First-principles data

| Compound | System | Theory | Remark | Result |
|---|---|---|---|---|
| ZrSSe-on-GaSe bilayer, AbbA CaB stacked, with the ZrSSe layer ordered Se-Zr-S upward | sites lettered from the bottom, anions in capitals, strained to a common lattice | r2SCAN+rVV10 | not checked against measurements | stacking energy relative to AbbA BcA 12.27 meV per unit cell; van der Waals gap (distance between facing atomic planes) 3.267 Å; out-of-plane potential difference (top minus bottom, in vacuum) 71.1 mV; rigid-layer shear mode frequency 12.3 1/cm; ω_LBM (rigid layers) 28.3 1/cm; net electron gain of the top layer from the bottom layer 0.08 ×10¹² cm⁻² |
| HfSSe-on-GaSe bilayer, AbbA CaB stacked, with the HfSSe layer ordered S-Hf-Se upward | sites lettered from the bottom, anions in capitals, strained to a common lattice | HSE06-D3(BJ) on r2SCAN+rVV10 geometries | not checked against measurements; sensitive to the layer spacing, which this method didn't relax | stacking energy relative to AbbA BcA 14.18 meV per unit cell |
| a parallel bilayer of CdI2-type ZnBr2 on GaSe in AbbA AbC stacking | sites lettered from the bottom, anions in capitals, strained to a common lattice | optB86b-vdW | not checked against measurements; sensitive to the choice of valence shells | stacking energy relative to AbbA BcA 61.55 meV per unit cell; van der Waals gap (distance between facing atomic planes) 3.825 Å |